Crystal	Space group	Case	experiment	Method	Remark	Result
2H-silicon carbide	P63mc	-	band gap = 3.3 eV (2H)	PBE0@PBE	-	calculated band gap 3.85 eV
Ca2AsBr	P-6m2	-	-	PET-OMat-S (machine-learned potential)	-	formation energy -1.43 eV/atom
Cu3Se2	P-421m	shear strain of +4.5% between the [001] and [110] directions	-	DFT-PBEsol	-	calculated band gap 0.00 eV
Sb2SSeI2	Pmn21	-	-	HSE06@PBE	-	calculated smallest direct gap 2.140 eV
WCr3O8	Pm	biaxially strained by -1.5% in the (001) plane, cell otherwise fixed	-	DFT-PBE	doubtful: the k-mesh, or the interpolation on it, may be too coarse	net magnetic moment 0.62 μB/atom
BST50 (BaSrTi2O6)	P4/mmm	-	-	DFT-PBEsol	-	mean electron effective mass 0.56 m_e
Ga4P2AsSb	Amm2	under uniaxial strain of -3% in the [100] direction	-	SevenNet-0 (machine-learned potential)	-	energy relative to the unstrained cell 4.539 meV/atom; uniaxial stress, positive in tension -2.067 GPa
Si3Ge5	P-43m	-	-	PW91	-	bulk modulus 72 GPa
Ru2N	R-3m	lattice parameters set to Mo2N values	-	DFT (LDA)	-	density of states within about 0.2 eV of the Fermi level 1.401 states/eV per atom; mean Fermi velocity 3.110 10⁵ m/s
In5GaN6	Pmm2	+4.5% biaxial strain in the (001) plane	-	DFT-PBE	-	energy relative to the unstrained cell 24.51 meV/atom; mean in-plane stress, positive in tension 5.499 GPa
ε-dititanium nitride	-	-	-	WC	-	density of states within about 0.2 eV of the Fermi level 0.498 states/eV per atom
GeSSe	P3m1	-	-	r²SCAN+rVV10	-	volume 21.4 Å³/atom
Mg2SeTe	R3m	-	-	MACE-MPA-0 (machine-learned potential)	-	bulk modulus 43 GPa
Al4PAs2Sb	Aem2	-	-	GFN1-xTB (tight binding)	-	bulk modulus 70 GPa
Sn2GeSi	Pmm2	+0.75% (001) biaxial strain	-	PBEsol+SOC	-	density of states within about 0.2 eV of the Fermi level 0.070 states/eV per atom
GaAlAs2	P3m1	-	-	r²SCAN+D4	-	elastic constant C33 173.0 GPa; elastic constant C44 35.87 GPa; Poisson's ratio (Hill average) 0.255; Vickers hardness (empirical estimate) 6.822 GPa; longitudinal speed of sound in a polycrystal 5.501 km/s; transverse speed of sound in a polycrystal 3.157 km/s